dried non-crystalline SiO2 with strained, surface-exposed Si and free OH at an areal density of 1.4 nm⁻², Cl atom (bonded to Si of the surface) of reacted HfCl4 (split into Cl3Hf (on O) and Cl (on Si)), adsorbate coverage of 0.69 per nm² by r²SCAN ΔSCF on r²SCAN+rVV10 geometries (remark: not checked against measurements; one small patch, and a learned potential made the glass; the surface is metastable, as it has a lower form; other products may be lower) => ΔBE(Cl 2p3/2) vs. Cl bonded to Hf in HfCl4(g) -0.13 eV, Cl 2p3/2 initial-state shift vs. Hf-bound Cl in HfCl4(g) 0.17 eV, electronic relaxation part of the chlorine 2p3/2 XPS shift, referenced to Cl attached to Hf in HfCl4 vapour -0.30 eV